Calculated properties

Bi2SiTeO8 [No. 2]
functional: r2SCAN+rVV10
density: 8.41 g/cc
E_compound − E_competing phases: 82 meV atom⁻¹
crystal binding energy relative to isolated atoms: 4.63 eV atom⁻¹

lead disulfide (PbS2) [No. 205]
functional: r2SCAN+rVV10
density: 5.52 g/cc
E_compound − E_competing phases: 73 meV atom⁻¹
crystal binding energy relative to isolated atoms: 3.46 eV atom⁻¹

InO4N [No. 2]
functional: r2SCAN+rVV10
density: 4.26 g/cc
E_compound − E_competing phases: 24 meV atom⁻¹
crystal binding energy relative to isolated atoms: 4.06 eV atom⁻¹

Hf2CI2 [No. 164]
functional: r2SCAN meta-GGA
density: 8.94 g/cc
E_compound − E_competing phases: 84 meV atom⁻¹
crystal binding energy relative to isolated atoms: 5.52 eV atom⁻¹
electronic density of states at the Fermi level N(EF): 0.13 per eV per atom

CeBa2O4 [No. 189]
functional: r2SCAN meta-GGA
density: 6.33 g/cc
E_compound − E_competing phases: 18 meV atom⁻¹
crystal binding energy relative to isolated atoms: 6.00 eV atom⁻¹

Sr6V5ReO18 [P4/mmm]
functional: r2SCAN meta-GGA
density: 6.02 g/cc
E_compound − E_competing phases: 58 meV atom⁻¹
crystal binding energy relative to isolated atoms: 6.01 eV atom⁻¹
electronic density of states at the Fermi level N(EF): 0.22 per eV per atom

AlGe2Si2As [P3m1]
functional: r2SCAN+rVV10
density: 3.86 g/cc
crystal binding energy relative to isolated atoms: 4.25 eV atom⁻¹

TaAuCu2Te4 [No. 28]
functional: r2SCAN+rVV10
density: 7.81 g/cc
E_compound − E_competing phases: -2 meV atom⁻¹
crystal binding energy relative to isolated atoms: 4.07 eV atom⁻¹

rocksalt indium monoarsenide [No. 225]
functional: r2SCAN meta-GGA
density: 6.86 g/cc
E_compound − E_competing phases: 241 meV atom⁻¹
crystal binding energy relative to isolated atoms: 2.78 eV atom⁻¹
electronic density of states at the Fermi level N(EF): 0.58 per eV per atom
experimental value: InAs (cubic, F-43m): density 5.667 g/cm³ (300 K); InAs (zinc blende, F-43m): cohesive energy 549 kJ/mol, or 2.85 eV per atom

GaCu2LiS4 [No. 82]
functional: r2SCAN meta-GGA
density: 3.71 g/cc
E_compound − E_competing phases: 90 meV atom⁻¹
crystal binding energy relative to isolated atoms: 3.66 eV atom⁻¹
electronic density of states at the Fermi level N(EF): 0.73 per eV per atom

TiNbSi2Te2 [P4mm]
functional: r2SCAN+rVV10
density: 6.06 g/cc
E_compound − E_competing phases: 66 meV atom⁻¹
crystal binding energy relative to isolated atoms: 5.02 eV atom⁻¹
electronic density of states at the Fermi level N(EF): 0.39 per eV per atom

LaAsO [No. 12]
functional: r2SCAN meta-GGA
density: 6.02 g/cc
E_compound − E_competing phases: 174 meV atom⁻¹
crystal binding energy relative to isolated atoms: 5.57 eV atom⁻¹
electronic density of states at the Fermi level N(EF): 0.26 per eV per atom

Hf2O [Pnnm]
functional: r2SCAN meta-GGA
density: 13.55 g/cc
E_compound − E_competing phases: 51 meV atom⁻¹
crystal binding energy relative to isolated atoms: 7.07 eV atom⁻¹
electronic density of states at the Fermi level N(EF): 0.25 per eV per atom

Bi2PbMg2 [No. 164]
functional: r2SCAN+rVV10
density: 7.28 g/cc
E_compound − E_competing phases: -9 meV atom⁻¹
crystal binding energy relative to isolated atoms: 2.58 eV atom⁻¹

AcTa2O6 [Cmmm]
functional: r2SCAN+rVV10
density: 8.94 g/cc
crystal binding energy relative to isolated atoms: 7.51 eV atom⁻¹
electronic density of states at the Fermi level N(EF): 0.22 per eV per atom

CuSF [No. 2]
functional: r2SCAN meta-GGA
density: 4.49 g/cc
E_compound − E_competing phases: 49 meV atom⁻¹
crystal binding energy relative to isolated atoms: 3.52 eV atom⁻¹
electronic density of states at the Fermi level N(EF): 0.21 per eV per atom

SnBaRb2Te4 [No. 19]
functional: r2SCAN+rVV10
density: 4.75 g/cc
E_compound − E_competing phases: 32 meV atom⁻¹
crystal binding energy relative to isolated atoms: 3.30 eV atom⁻¹

Ge5P12Se5 [Pm]
functional: r2SCAN+rVV10
density: 3.86 g/cc
crystal binding energy relative to isolated atoms: 3.55 eV atom⁻¹

Nb3BaO6 [No. 182]
functional: r2SCAN meta-GGA
density: 5.60 g/cc
E_compound − E_competing phases: 41 meV atom⁻¹
crystal binding energy relative to isolated atoms: 6.68 eV atom⁻¹
electronic density of states at the Fermi level N(EF): 0.27 per eV per atom

Be2W [No. 139]
functional: r2SCAN meta-GGA
density: 10.37 g/cc
E_compound − E_competing phases: 445 meV atom⁻¹
crystal binding energy relative to isolated atoms: 5.07 eV atom⁻¹
electronic density of states at the Fermi level N(EF): 0.34 per eV per atom
experimental value: Be2W (P63/mmc): density 10.744 g/cm³ (X-ray density)

lead thiosilicate (Pb2SiS4) [No. 70]
functional: r2SCAN+rVV10
density: 5.20 g/cc
E_compound − E_competing phases: 43 meV atom⁻¹
crystal binding energy relative to isolated atoms: 4.04 eV atom⁻¹
experimental value: Pb2SiS4 (monoclinic, P21/c): density 5.44 g/cm³ (directly measured density)

Sr2K5O2 [No. 123]
functional: r2SCAN meta-GGA
density: 1.47 g/cc
E_compound − E_competing phases: 71 meV atom⁻¹
crystal binding energy relative to isolated atoms: 2.75 eV atom⁻¹
electronic density of states at the Fermi level N(EF): 0.43 per eV per atom

W5Ge3 [No. 140]
functional: DFT (PBEsol)
density: 15.57 g/cc
E_compound − E_competing phases: 314 meV atom⁻¹
electronic density of states at the Fermi level N(EF): 0.78 per eV per atom

LaPd3O4 [Pm-3n]
functional: r2SCAN meta-GGA
density: 8.38 g/cc
E_compound − E_competing phases: 31 meV atom⁻¹
crystal binding energy relative to isolated atoms: 4.99 eV atom⁻¹
electronic density of states at the Fermi level N(EF): 0.39 per eV per atom